First-principles data

| formula | case | functional | remark | result |
|---|---|---|---|---|
| amorphous In-Zn oxide (In:Zn = 1:1) | In atom (bonded to 6 O; 3.43 Å from the defect) at interstitial H (charge -1; as H on metal; nearest metals Zn at 1.7 Å, In at 1.8 Å, Zn at 2.5 Å, In at 2.8 Å and Zn at 3.3 Å) | HSE06 on r²SCAN geometries | such values missed their lab check, which had only other elements; a learned potential made the glass; usually not the lowest form at this charge | ¹¹⁵In quadrupole coupling C_Q (eQV_zz/h) -115 MHz |
| InGaZnO4 quenched into the amorphous state at 3 K ps⁻¹ | In atom (bonded to 6 O; 3.23 Å from the defect) at interstitial H (charge +1; as a hydroxyl; nearest metals Ga at 2.3 Å, Ga at 2.4 Å, In at 2.6 Å, Ga at 3.0 Å and Ga at 3.0 Å) | r²SCAN | such values missed their lab check, which had only other elements; a learned potential made the glass; the sign means little, as η is near 1 | ¹¹⁵In quadrupole coupling C_Q (eQV_zz/h) 238 MHz; EFG tensor asymmetry 0.94 |
| a-InGaZnO (In:Ga:Zn = 5:1:3) | In atom (bonded to 5 O at 2.10 to 2.21 Å), pristine, quenched model 2 | LAK on r²SCAN geometries | such values missed their lab check, which had only other elements; a learned potential made the glass | ¹¹⁵In quadrupole coupling C_Q (eQV_zz/h) -174 MHz |
| a-InGaZnO (In:Ga:Zn = 3:1:2) | In atom (bonded to 5 O; 3.82 Å from the defect) at an O vacancy (charge +2; the missing O was bonded to 1 In and 2 Zn; nearest metals Zn at 2.2 Å, In at 2.6 Å, Zn at 2.9 Å, Zn at 3.2 Å and In at 3.2 Å) | LAK on r²SCAN geometries | such values missed their lab check, which had only other elements; a learned potential made the glass | ¹¹⁵In quadrupole coupling C_Q (eQV_zz/h) -169 MHz |
| a-InGaZnO (In:Ga:Zn = 3:2:1) | In atom (with a share of the trapped electrons; neighbours O at 2.10, 2.27, 2.30, 2.39 and 2.47 Å; nearest metal In at 2.89 Å; 2.82 Å from the defect) at interstitial H (charge -1; as a hydroxyl; nearest metals Ga at 2.3 Å, Zn at 2.5 Å, Ga at 2.6 Å, In at 2.8 Å and In at 2.8 Å) | r²SCAN | such values missed their lab check, which had only other elements; a learned potential made the glass; metals trap two of the electrons, and in HSE06 such forms are almost never as stable as charge +1; includes a lasting rearrangement of the glass | ¹¹⁵In quadrupole coupling C_Q (eQV_zz/h) -260 MHz; EFG tensor asymmetry 0.10 |
| a-InGaZnO (In:Ga:Zn = 1:3:2) | In atom (bonded to 5 O; 3.90 Å from the defect) at interstitial H (charge -1; as H on metal; nearest metals In at 1.7 Å, Zn at 1.9 Å, Ga at 2.3 Å, Ga at 2.9 Å and In at 3.3 Å) | HSE06 on r²SCAN geometries | such values missed their lab check, which had only other elements; a learned potential made the glass; usually not the lowest form at this charge; the sign means little, as η is near 1 | ¹¹⁵In quadrupole coupling C_Q (eQV_zz/h) -210 MHz |
| amorphous In-Ga-Zn oxide (In:Ga:Zn = 1:3:6) | In atom (bonded to 6 O at 2.07 to 2.30 Å), defect-free, quenched sample 2 | LAK on r²SCAN geometries | such values missed their lab check, which had only other elements; a learned potential made the glass | ¹¹⁵In quadrupole coupling C_Q (eQV_zz/h) 254 MHz |
| a-InGaZnO (In:Ga:Zn = 4:1:1) | In atom (bonded to 5 O at 2.04 to 2.26 Å), pristine, quenched model 1 | HSE06 on r²SCAN geometries | such values missed their lab check, which had only other elements; a learned potential made the glass | ¹¹⁵In quadrupole coupling C_Q (eQV_zz/h) 236 MHz |
| amorphous In-Ga-O with In:Ga = 3:1 | In atom (bonded to 5 O at 2.06 to 2.19 Å), pristine, quenched model 2 | HSE06 on r²SCAN geometries | such values missed their lab check, which had only other elements; a learned potential made the glass | ¹¹⁵In quadrupole coupling C_Q (eQV_zz/h) 206 MHz |
| amorphous In2O3 | In atom (bonded to 6 O at 2.11 to 2.24 Å), defect-free, quenched sample 3 | LAK on r²SCAN geometries | such values missed their lab check, which had only other elements; a learned potential made the glass | ¹¹⁵In quadrupole coupling C_Q (eQV_zz/h) 103 MHz |
| amorphous In-Zn-O with In:Zn = 1:3 | In atom (bonded to 4 O; to 5 O without the defect; 2.62 Å from the defect) at an O vacancy (charge +2; the missing O was bonded to 1 In and 3 Zn; nearest metals Zn at 1.9 Å, In at 2.6 Å, Zn at 2.7 Å, Zn at 2.7 Å and Zn at 3.1 Å) | r²SCAN | such values missed their lab check, which had only other elements; a learned potential made the glass | ¹¹⁵In quadrupole coupling C_Q (eQV_zz/h) 250 MHz; EFG tensor asymmetry 0.78 |
| a-InGaZnO (In:Ga:Zn = 4:2:3) | In atom (bonded to 6 O; 3.24 Å from the defect) at interstitial H (charge +1; as a hydroxyl; nearest metals In at 2.7 Å, Ga at 2.7 Å, In at 2.8 Å, In at 2.8 Å and Ga at 3.2 Å) | HSE06 on r²SCAN geometries | such values missed their lab check, which had only other elements; a learned potential made the glass | ¹¹⁵In quadrupole coupling C_Q (eQV_zz/h) -328 MHz |
| a-InGaZnO (In:Ga:Zn = 10:1:1) | In atom (bonded to 5 O; 2.87 Å from the defect) at an O vacancy holding two H (charge 0; as two H on metals; the missing O was bonded to 3 In and 1 Zn; nearest metals In at 2.1 Å, In at 2.2 Å, Zn at 2.3 Å, In at 3.1 Å and In at 3.2 Å) | LAK on r²SCAN geometries | such values missed their lab check, which had only other elements; a learned potential made the glass | ¹¹⁵In quadrupole coupling C_Q (eQV_zz/h) 262 MHz |
| amorphous In-Ga-Zn oxide (In:Ga:Zn = 1:2:1) | In atom (bonded to 5 O at 2.06 to 2.26 Å), defect-free, quenched sample 2 | HSE06 on r²SCAN geometries | such values missed their lab check, which had only other elements; a learned potential made the glass | ¹¹⁵In quadrupole coupling C_Q (eQV_zz/h) -232 MHz |
| amorphous In-Ga oxide (In:Ga = 1:1) | In atom (bonded to 5 O at 2.04 to 2.24 Å), defect-free, quenched sample 2 | r²SCAN with semicore states | such values missed their lab check, which had only other elements; a learned potential made the glass | ¹¹⁵In quadrupole coupling C_Q (eQV_zz/h) -249 MHz |
| a-InGaZnO (In:Ga:Zn = 2:1:1) | In atom (bonded to 6 O; 3.69 Å from the defect) at an O vacancy (charge 0; the missing O was bonded to 2 In, 1 Ga and 1 Zn; nearest metals Zn at 1.4 Å, In at 2.3 Å, In at 2.4 Å, Ga at 2.4 Å and Zn at 3.5 Å) | r²SCAN | such values missed their lab check, which had only other elements; a learned potential made the glass; it may ionize in a larger cell | ¹¹⁵In quadrupole coupling C_Q (eQV_zz/h) 205 MHz; EFG tensor asymmetry 0.29 |
| a-InGaZnO (In:Ga:Zn = 2:2:1) | In atom (with a share of the trapped electrons; neighbours O at 2.22, 2.23 and 2.26 Å; nearest metal Ga at 2.85 Å; 4.18 Å from the defect) at interstitial H (charge -1; as a hydroxyl; nearest metals Ga at 2.5 Å, In at 2.7 Å, Ga at 3.2 Å, In at 3.2 Å and Ga at 3.5 Å) | r²SCAN | such values missed their lab check, which had only other elements; a learned potential made the glass; it may ionize in a larger cell; metals trap two of the electrons, and in HSE06 such forms are almost never as stable as charge +1; includes a lasting rearrangement of the glass | ¹¹⁵In quadrupole coupling C_Q (eQV_zz/h) -286 MHz; EFG tensor asymmetry 0.16 |
| a-InGaZnO (In:Ga:Zn = 1:1:2) | In atom (bonded to 6 O at 2.12 to 2.27 Å), pristine, quenched model 5 | r²SCAN with semicore states | such values missed their lab check, which had only other elements; a learned potential made the glass; the sign means little, as η is near 1 | ¹¹⁵In quadrupole coupling C_Q (eQV_zz/h) -217 MHz |
| a-InGaZnO (In:Ga:Zn = 2:3:1) | In atom (bonded to 5 O and 1 H; to 6 O without the defect; 1.93 Å from the defect) at an O vacancy holding one H (charge -1; as H on metal; the missing O was bonded to 1 In and 2 Ga; nearest metals Ga at 2.0 Å, In at 2.1 Å, Ga at 2.2 Å, Ga at 2.6 Å and Ga at 3.4 Å) | HSE06 on r²SCAN geometries | such values missed their lab check, which had only other elements; a learned potential made the glass; it may ionize in a larger cell; metals trap two of the electrons, and in HSE06 such forms are almost never as stable as charge +1 | ¹¹⁵In quadrupole coupling C_Q (eQV_zz/h) 183 MHz |